First-principles data

1. Y2BiTe (R-3m): r²SCAN a-axis lattice constant 4.421 Å, c lattice constant 21.61 Å
2. ordered GaSe0.375S0.625 (Cm): vdW-DF2 (remark: doubtful: it includes the strain energy of another functional's geometry) formation enthalpy -0.64 eV/atom
3. Mn1 Mo1 P2 (P6_3/mmc), (11-20) face, 6.4 Å thick: HSE (remark: doubtful) E_vac − EF 4.74 eV
4. As2 Nb1 Si2 Zr1 (P4mm), neutral silicon self-interstitial (Si_i), 24-atom supercell, elemental reference states: HSE (remark: doubtful: it includes the strain energy of another functional's geometry) formation enthalpy 2.91 eV